DFT results

According to PBEsol ΔSCF on r²SCAN geometries, Y on Si's site in diamond cubic Si (Fd-3m) (charge +1, atom: Si with 3 Si at 2.35 to 2.36 Å and 1 Y at 2.86 Å, 2.9 Å from the defect) (remark: such values missed their lab check; one k-point can split like atoms by about 0.3 eV; the frozen core may make Si's shifts 10 to 20% too large) has a core-level Si 2p binding-energy shift (relative to the perfect crystal) of -0.44 eV. At the LAK on r²SCAN geometries level, an O atom (bonded to 2 In and 2 Zn; 2.24 Å from the defect) at an O vacancy (charge +2; the missing O was bonded to 1 In and 4 Zn; nearest metals Zn at 2.0 Å, Zn at 2.0 Å, In at 2.3 Å, Zn at 2.8 Å and Zn at 2.9 Å) in amorphous indium zinc oxide with an atomic In:Zn ratio of 1:3 (remark: such values missed their lab check; a learned potential made the glass) shows a quadrupole coupling C_Q of ¹⁷O of 1.37 MHz. At the ωB97X-D3(BJ) level, the product complex of the gas-phase ligand exchange Ir(EtCp)(cod) + Al(CH3)3 → Ir(CH3)(cod) + Al(EtCp)(CH3)2 (singlet; cod: 1,5-cyclooctadiene) shows an entropy at 298 K and 1 bar relative to the separated reactants of -198.9 J/(mol K), a Ir-Al distance (additional bond between the two reactants) of 2.46 Å, a Ir-Al Mayer bond order (additional bond between the two reactants) of 0.53 and a total Hirshfeld charge on the first reactant's atoms of 0.18 e. According to rev-vdW-DF2, the Cl-transfer step from adsorbed BCl3 to the Ni(111) surface, BCl3* → BCl2* + Cl* (remark: this method missed its lab check) has an activation barrier from the adsorbed reactant of 0.07 eV and an energy of the transition state relative to the gas-phase reactant of -1.08 eV. At the r²SCAN+rVV10 level, adsorbed OH on a bare monoclinic ZrO2 (-111) surface (non-dissociative adsorption, θ = 0.75 nm⁻²) shows a net Bader charge on the adsorbate of -0.70 e, a vacuum level shift on adsorption of -0.05 eV and a magnitude of the adsorbate's Hirshfeld spin moment of 0.00 μB. According to HSE06-D3(BJ)//r²SCAN+rVV10, the reaction Sr(py)* + 2 F* → Sr vacancy + SrF2(py)(g) (py = pyridine) at a top Sr atom (originally bonded to 7 F) on (111) surface of SrF2 (surface area of 1.29 nm² per cell) (remark: not checked against measurements) has a desorption energy of the etch product of 6.38 eV. At the optB88-vdW//rev-vdW-DF2 level, the reaction Ir(acac)3* + H* → Ir(acac)2* + Hacac* on Al/Ir-terminated IrAl(110) (Hacac: acetylacetone (enol), acac: acetylacetonate) (remark: the same calculation in rev-vdW-DF2 missed its lab check; the path may rise further; only an estimate, as no saddle converged) shows an activation barrier from the separately adsorbed reactants of 1.12 eV. According to r2SCAN, Pca2₁ Hf0.5Zr0.5O2 with 6.25% Y on cation sites, compensated by vacancies on 1.56% of O sites ((001) film, -1% biaxial strain, Hf15Zr15Y2O63 SQS cell, homogeneous polarization switching via the tetragonal phase) (remark: not checked against measurements) has a switching barrier of 46.1 meV per formula unit, an energy of the reversed state relative to the start, with the dopants left in place of 17.2 meV per formula unit and a spontaneous polarization (half the charge switched along c) of 50.0 μC/cm². At the PBEsol level, Pca2₁ Hf0.5Zr0.5O2 with 6.25% Sc on cation sites, compensated by vacancies on 1.56% of O sites (Hf15Zr15Sc2O63 SQS (one configuration), (111) film, in-plane strain 0% biaxial, single domain, long axis labelled 1, polarization axis labelled 3 with its sense taken from the fluorite parent) (remark: not checked against measurements) shows a piezoelectric constant d33,f of a clamped film (along its normal) of -1.42 pm/V. According to rev-vdW-DF2//PBE0-D3(BJ), the gas-phase reaction Al(C2H5)3 → AlH(C2H5)2 + C2H4 (remark: the same calculation in ωB97M-V missed its lab check on main-group barriers; the saddle lies below the separated products) has an activation enthalpy at 298 K (one step) of 100.7 kJ/mol. According to r²SCAN+rVV10, tetrakis(dimethylamido)molybdenum adsorbed on a full inhibitor layer of aniline (bound by aniline → C6H6N* + ½ H2; 2.0 per nm²) on clean (110) surface of tungsten (A = 1.48 nm² per cell) (remark: not checked against measurements) has a molecular adsorption energy (negative if bound) of -0.95 eV. At the optB88-vdW//rev-vdW-DF2 level, MoO2F2_ads + BH2_ads → MoO2F_ads + BH2F_ads over Mo(110) (remark: this method puts whole depositions too far uphill) shows a reaction energy (each species adsorbed separately) of 0.03 eV. According to HSE06-D3(BJ)//r²SCAN+rVV10, the reaction O-[C5H13O2Si]* + Hf(NEtMe)4 → O-Hf(NEtMe)3* + [C5H13O2Si]NEtMe* (Hf(NEtMe)4 = tetrakis(ethylmethylamido)hafnium) at a full inhibitor layer of trimethoxy(propyl)silane (bound by Si(nPr)(OMe)3 + H* → SiC5H13O2* + CH4O; 2.5 per nm²), less one molecule per cell, on a-HfO2 (6.7 OH/nm²) (A = 1.19 nm² per cell) (remark: not checked against measurements; an unconfirmed saddle; crowded by its periodic images; one patch of a glass that a learned potential made) has an activation barrier (from the adsorbed state) of 1.91 eV. According to LDA, cubic zinc-blende GaN with 8.33% of the cations substituted by Gd (no applied stress, one SQS realization with cell contents Ga44Gd4N48) (remark: not checked against measurements) has an energy relative to the wurtzite phase of 20.1 meV per formula unit. At the rev-vdW-DF2 level, an ordered monolayer of the thiol C12H10S (R-SH → RS* + H*, R = biphenyl-4-yl, H* on a surface anion) on pristine Cu2O(111) (coverage 3.23 molecules nm⁻², 1 per surface cell) (remark: not checked against measurements; a non-stoichiometric surface may be more stable; includes a rearrangement of the surface) shows a reaction energy per molecule (from the uncoated surface and the gas, negative if favourable) of -2.51 eV and a reaction energy per area (from the uncoated surface and the gas, negative if favourable) of -8.1 eV/nm². At the r²SCAN+rVV10 level, the band of the antisymmetric Si-N stretch of NH bonded to two Si (one mode per cell) at the reacting site before the step N-H* + MoCl5 → N-MoCl4* + HCl on β-Si3N4(0001) with 6.0 NH2/nm² and 6.0 NH/nm² (in-plane cell area of 1.5 nm²) (remark: less sure, as it couples to atoms that were held) shows a share of the named motion in the band of 62 %.